Computed values

Crystal	Space group	System	Theory	Remark	Result
ZnCdCa₂Te₄	I-4	-	PBEsol	-	average volume per atom 36.2 Å^3/atom
BeMgSe₂	I-42d	-	r²SCAN	-	B0 64 GPa
InYO₃	Pna2₁	-	PBEsol0	-	theoretical minimum direct band gap 4.862 eV
Ta₂YLaO₈	P2	-2.4% (001) biaxial strain	r²SCAN	-	lowest Γ-point phonon frequency excluding acoustic modes (imaginary reported as negative) 109.9 cm^-1; mean clamped-ion dielectric constant 4.369; direction-averaged n(0) 2.090
BiMg₄PN₆	Cm	-	LAK	-	CBM effective mass 0.41 m₀
HgAg₂SiS₂Te₂	Fmm2	-	PBEsol	-	average volume per atom 26.1 Å^3/atom
Zn₂IrY₃	P4/mmm	-	r²SCAN	-	N(E) within ~0.2 eV of EF 0.611 states/eV per atom; free-carrier plasma energy averaged over all directions 4.334 eV; in-plane Drude plasma frequency 4.787 eV; ħω_p,c 3.244 eV; ρ × λ (directional average) 14.88 10⁻¹⁶ Ω m²; ρ0λ within the basal plane 12.66 10⁻¹⁶ Ω m²
ordered Mo₀.₂₅W₀.₇₅O₃	Pm	(001)-plane biaxial strain: +1.6%, cell clamped out of plane	PBEsol	without LO-TO splitting	highest phonon wavenumber at q = 0 (without LO–TO splitting) 992 cm^-1
Ti2PdPtZn2In2	P-4m2	-	r²SCAN	-	E_f -0.43 eV per atom
NaAgS	P4/nmm	-	PBEsol	-	B0 49 GPa
Hf₂S	P6₃/mmc	+1.2% (10-10) biaxial strain	mBEEF	-	average volume per atom 19.2 Å^3/atom
ZrAuCd4	P6/mmm	on the lattice of ZrAuZn4	r²SCAN	-	mean nearest-neighbour distance 2.619 Å; mean distance between the cadmium site and the 3 closest atoms 2.479 Å
AlPSe₃	C2/m	-	rVV10	-	average volume per atom 26.2 Å^3/atom
BeCdPH	P3m1	-	HSE06	-	N(E) within ~0.2 eV of EF 0.107 states/eV per atom
NiTl₂Br₅	I4mm	-	SevenNet-l3i5 (machine-learned potential)	doubtful: it relaxed to a cell whose proportions differ from the given one's by over 8%	elastic stiffness constant C44 4.27 GPa; Voigt-Reuss-Hill Poisson ratio ν_VRH 0.358; longitudinal wave velocity of the polycrystalline aggregate 1.845 km/s; polycrystalline shear wave velocity 0.867 km/s; Debye temperature derived from elastic moduli 89.99 K
Pd₅CdAs	P4/mmm	-	MACE-MPA-0 (machine-learned potential)	-	E_f -0.39 eV per atom
AlCuRh	P-3m1	-	HSE06	without LO-TO splitting	highest phonon wavenumber at q = 0 (without LO–TO splitting) 304 cm^-1
Na2KPS4	I-42m	on the lattice of Na2TlPS4	SG4	-	lowest Γ-point phonon frequency excluding acoustic modes (imaginary reported as negative) 58.14 cm^-1; mean clamped-ion dielectric constant 3.701; direction-averaged n(0) 1.924; linear birefringence (e-ray index minus o-ray index) -0.003
Sn4SiGe3	Cm	-	r²SCANh	-	theoretical minimum direct band gap 0.195 eV
RuO₄	I-42m	P = 3 GPa	PET-MAD-S 1.6+D3(BJ) (machine-learned potential)	-	average volume per atom 13.4 Å^3/atom
TaRbOI₄	C2	-	rSCAN	doubtful	directionally averaged hole effective mass (harmonic mean) 0.889 m₀
ordered In₃Se₀.₅S₁.₅	Pm	-	r²SCAN	-	average bond length from Se to its 6 closest atoms 2.970 Å; average bond length from S to its 6 closest atoms 2.902 Å
In₃BN₄	P-43m	P = 3 GPa	r²SCAN	doubtful: the gap is so narrow that the bands may be crossed or inverted	theoretical bandgap 0.06 eV
PbB2ZrS3O3	P1	-	r²SCAN	-	E_f -1.79 eV per atom